Computed values

Calculations on substitutional Ag at a site 4.2 Å below the Ru(0001) surface with rev-vdW-DF2 yield a vertical position of Ag above the clean surface's outermost atoms of -4.20 Å, an off-center displacement of Ag of 0.01 Å, an Ag–Ru nearest-neighbour distance of 2.70 Å, a QTAIM charge of Ag of -0.15 e and a largest atomic displacement in the host lattice of 0.07 Å.
Calculations on Mg₂Ir₅B₂As (No. 127) (relaxed using the r2SCAN functional) with r²SCAN + SOC + Boltzmann transport with a constant mean free path (remark: not checked against measurements) yield a transverse orbital magnetoresistance Δρ/ρ at Bλ = 100 T nm (averaged over three axes) of 5.4 %, a transverse orbital magnetoresistance Δρ/ρ at Bλ = 1000 T nm (averaged over three axes) of 130 %, a longitudinal Lorentz-force magnetoresistance Δρ/ρ0 (three-axis mean, B × mean free path = 100 T nm) of 2.0 % and a longitudinal Lorentz-force magnetoresistance Δρ/ρ0 (three-axis mean, B × mean free path = 1000 T nm) of 24 %.
Calculations on the reaction [C4H4N]* + MoCl5 → Cl* + [C4H4N]MoCl4 at a full inhibitor layer of pyrrole (bound by pyrrole + OH* → C4H4N* + H2O; 2.7 per nm²), less one molecule per cell, on amorphous Al₂O₃ film surface with an areal OH density of 7.2/nm² (lateral cell area: 1.11 nm²) with HSE06-D3(BJ)//r²SCAN+rVV10 (remark: not checked against measurements; from a constrained structure, not a true saddle; its electronic state is in doubt; one patch of a glass that a learned potential made; the slab has a lower form) yield an activation barrier relative to the adsorbed state of 0.72 eV.
Calculations on defect complex of an oxygen vacancy and an added hydrogen atom near the a-HfO₂/a-In₃GaZn₂O₈ heterointerface (within non-crystalline In₃GaZn₂O₈, 0.5 Å from interface no. 1) with HSE06 (remark: one site in one model; the passivant doesn't stay bonded at the defect; not checked against measurements) yield an E_bind of H (isolated-atom reference, positive = stable against loss of the atom), same charge +1 with and without the atom of 3.82 eV and a binding energy of H relative to a free H atom (positive if bound), Fermi level at the CBM of amorphous In₃GaZn₂O₈ of 2.71 eV.
With harmonic transition-state theory on rev-vdW-DF2, we obtain for the reaction Mo(CH2CHCH2)Cp(CO)2* + O* → Mo(cyclo[CCHCHCHCH])(CH2CHCH2)(CO)2* + OH* on Mo(111) (remark: this method missed its lab check on barriers) a log10 of the backward rate constant in site⁻¹ s⁻¹ at 300 °C and unit coverages of 5.5.
Calculations on an O atom (bonded to 1 In, 1 Ga and 2 Zn; 3.40 Å from the defect) at an O vacancy holding one H (charge +1; as H on metal; the missing O was bonded to 2 In and 1 Zn; nearest metals In at 1.8 Å, Zn at 1.9 Å, In at 2.1 Å, In at 3.3 Å and Zn at 3.4 Å) in amorphous In-Ga-Zn oxide (In:Ga:Zn = 3:1:1) with HSE06 on r²SCAN geometries (remark: such values missed their lab check; a learned potential made the glass; includes a lasting rearrangement of the glass) yield a ¹⁷O quadrupolar coupling constant C_Q of 1.02 MHz.
Calculations on an O atom (bonded to 1 In and 2 Ga; 2.50 Å from the defect) at an O vacancy holding two H (charge 0; as two H on metals; the missing O was bonded to 1 In, 1 Ga and 1 Zn; nearest metals Zn at 2.1 Å, In at 2.1 Å, Zn at 2.7 Å, Ga at 3.0 Å and Ga at 3.1 Å) in a-InGaZnO₄ (cooling rate 3 K/ps) with HSE06 on r²SCAN geometries (remark: such values missed their lab check; a learned potential made the glass) yield a ¹⁷O quadrupolar coupling constant C_Q of 5.72 MHz.
Calculations on the reaction [C5H7O2]* + Ru(tmm)(CO)3 → [C5H7O2]Ru(tmm)(CO)2* + CO (Ru(tmm)(CO)3 = tricarbonyl(trimethylenemethane)ruthenium) at a full inhibitor layer of acetylacetone (enol) (bound by Hacac + OH* → C5H7O2* + H2O; 2.8 per nm²), less one molecule per cell, on OH-covered Cu₂O(100) (5.6 bridging OH per nm²), a model for native Cu oxide (1.43 nm² supercell, gas pressure 10 Pa) with transition-state theory on rev-vdW-DF2//r²SCAN+rVV10 (remark: not checked against measurements; an unconfirmed saddle; the separated products may be too high; with estimated vibrations) yield a log₁₀ of the net reaction rate per surface site (s⁻¹) at 150 °C, side reactions ignored of -22.9, a log₁₀ of the net reaction rate per surface site (s⁻¹) at 250 °C, side reactions ignored of -18.8 and a log₁₀ of the net reaction rate per surface site (s⁻¹) at 350 °C, side reactions ignored of -16.0.
Calculations on the Si_Ge-Fᵢ complex in diamond-cubic Ge (No. 227) (at the measured lattice, charge -1, atom: F with 1 Si at 1.79 Å, part of the defect) with r²SCAN yield a ground-state Bader charge of F of -0.93 e.
With ωB97M-V//ωB97X-D3(BJ), we obtain for the gas-phase dissociation GaOI⁺ → GaO + I⁺ (remark: not checked against measurements) a ΔE of dissociation at 0 K of 3.17 eV.
Calculations on Ir_6 on clean α-MoO₃(010) (no chemical reaction with the support) with rev-vdW-DF2 (remark: the same calculation in r2SCAN+rVV10 missed its lab check; the flat form isn't level) yield an energy of the heaped or upright form less the flat-lying form of -0.30 eV.
With RPBE//r²SCAN+rVV10, we obtain for the etch step (*O)2Si(CH3)2 + HCl(g) → (*O)2SiCl(CH3) + CH4(g) (HCl replacing CH3) on amorphous SiO₂ with a surface Si-CH₃ density of 4.1 nm⁻² (attack on the 1.84 Å bond of the Si with pre-reaction bonds to O (1.64, 1.65 Å) and C (1.84, 1.85 Å), in a cell of 1.45 nm²) (remark: not checked against measurements; may include the release of crowding strain; one patch of a glass that a learned potential made; one site of one small amorphous model) a ΔE (separated reactants → separated products) of -1.33 eV, a reaction energy from separated reactants to adsorbed products of -1.26 eV and a desorption energy of the gas-phase product of -0.07 eV.
With r²SCAN + T-matrix and Boltzmann transport, we obtain for a C_Si center in diamond cubic Si (No. 227) (charge state 0, 1×10²⁰ defects per cm³) (remark: this method missed its lab check) a kL (T = 300 K, boundary scattering length 20 nm) of 14.3 W/(m·K), a kL (T = 300 K, boundary scattering length 100 nm) of 30.6 W/(m·K) and a kL (T = 300 K, boundary scattering length 1000 nm) of 59.6 W/(m·K).
With optB88-vdW//r²SCAN+rVV10, we obtain for the reaction O-H* + RuCpEt(CO)2 → O-RuEt(CO)2* + CpH (RuCpEt(CO)2 = dicarbonyl(cyclopentadienyl)(ethyl)ruthenium) on amorphous HfO₂ film surface with an areal OH density of 6.7/nm² (lateral cell area: 1.19 nm²) (remark: not checked against measurements; one patch of a glass that a learned potential made) an E(adsorbed products) − E(separated reactants) of -0.48 eV, a ΔE_rxn (separated reactants → separated products) of 0.22 eV, a net reaction energy with reactants and products at infinite separation and the surface annealed of -0.03 eV and a desorption energy of the gaseous by-product of 0.69 eV.
Calculations on a V_Pd center in Pd₂Si (No. 189) (3-fold Wyckoff position with m2m site symmetry, lowest form of this kind found) with RPBE + dilute-defect thermodynamics (remark: the same calculation in r2SCAN missed its lab check on diffusion in compounds; the crystal distorts easily, so it may depend on the cell) yield an apparent activation energy of defect formation at 300 °C in the perfectly stoichiometric compound of 0.82 eV, an apparent activation energy of defect formation at 300 °C for a 0.2 at.% Pd excess of 1.30 eV and an apparent activation energy of defect formation at 300 °C for a 0.2 at.% Si excess of 0.55 eV.
Calculations on a single gas-phase pair of neutral Br and Te atoms (lowest state found, E_int/Vnn, with Vnn the nuclear repulsion energy) with scalar-relativistic r²SCAN (remark: not checked against measurements) yield a screening function at r = 0.3 Å of 0.123, a screening function at r = 0.35 Å of 0.0976, a screening function at r = 0.4 Å of 0.0780, a screening function at r = 0.45 Å of 0.0619, a screening function at r = 0.5 Å of 0.0501 and a screening function at r = 0.6 Å of 0.0345.
Calculations on MoO₂Cl₂ on clean In₀.₅Ga₀.₅As(110) (coverage 0.69 × 10¹⁴ cm⁻², molecular state) with rev-vdW-DF2//r²SCAN+rVV10 (remark: the same calculation in r2SCAN+rVV10 missed its lab check; the alloy is an ordered stand-in) yield an adsorbate binding energy Eb (more negative = stronger binding) of -1.29 eV.
With r²SCAN with semicore states, we obtain for an In atom (bonded to 6 O at 2.07 to 2.23 Å) in amorphous In-Ga oxide (In:Ga = 1:2) (defect-free, quenched sample 2) (remark: such values missed their lab check, which had only other elements; a learned potential made the glass) a ¹¹⁵In quadrupolar coupling constant C_Q of 154 MHz.
With r²SCAN + SOC + Boltzmann transport with a constant relaxation time, we obtain for LaAlGe (No. 109) (relaxed using the r2SCAN functional) (remark: the same calculation in r2SCAN missed its lab check on Hall coefficients for a constant mean free path) an ordinary Hall coefficient R0 at 295 K in a weak field parallel to a (negative for electron-like carriers) of 9.08 ×10⁻¹⁰ m³/C, a low-field ordinary RH (295 K, H ∥ c) of 76.4 ×10⁻¹⁰ m³/C and a direction-averaged ordinary low-field Hall coefficient RH at 295 K (negative for electrons) of 31.5 ×10⁻¹⁰ m³/C.
Calculations on the ligand transfer F* + Sn(acac)2 → acac* + SnF(acac), which hands acac to a top Si atom (originally bonded to 3 N and 1 F) on β-Si3N4(0001) with 6.0 F and 6.0 NH per nm² (1.50 nm² cell) with ωB97M-V//r²SCAN+rVV10 (remark: not checked against measurements) yield an adsorption energy of the unreacted molecule (negative = exothermic) of -0.79 eV, a reaction energy from the separated reactants to the adsorbed products, before desorption of -0.47 eV and an overall reaction energy for the lowest-energy surface structure found, separated reactants to separated products of 0.26 eV.
Calculations on a (001)-cut slab of alpha-PbO₂-type TiO₂ (Pbcn) with 4 cationic layers and vacuum on both sides (bare slab, Miller indices for a 4.5 × 5.5 × 4.9 Å cell) with r²SCAN+rVV10 (remark: not checked against measurements; these methods wrongly put other TiO2 phases below rutile) yield a total energy minus that of the bulk rutile (P42/mnm) phase of 561.1 meV per cation and a relative energy of the corresponding bulk phase (bulk rutile, P42/mnm, taken as zero) of -26.6 meV per cation.
With r²SCAN-D4/SMD//B3LYP-D4 with 12 explicit outer waters, we obtain for the aqueous half-reaction [CrF3(H2O)3] + e⁻ ⇌ [CrF3(H2O)2]⁻ + H2O (remark: the method's mean absolute error on like measurements is 0.30 V) a standard-state reduction potential referenced to SHE of -1.28 V.
Calculations on a single gas-phase pair of neutral Ni and Os atoms (lowest electronic state found, relative to the separated-atom limit) with scalar-relativistic LDA (remark: not checked against measurements) yield an interaction potential at an internuclear distance of 0.8 Å of 406.4 eV and an interaction potential at an internuclear distance of 0.9 Å of 234.5 eV.
Calculations on the reaction PH2* + H* → PH* + H2(g) (elimination from an adsorbed fragment; the group's H leaves with the other site's H, and its P atom bonds to that site) at neighbouring atoms of two dimers in one row (Ge-PH2 and Ge-H) on otherwise H-saturated Si(001)(2×1) (2.36 nm² slab cell) with HSE06-D3(BJ)//r²SCAN+rVV10 (remark: not checked against measurements; a spin crossing wasn't calculated) yield an energy barrier of 2.17 eV and an activation energy of the reverse reaction starting from the adsorbed products of 0.78 eV.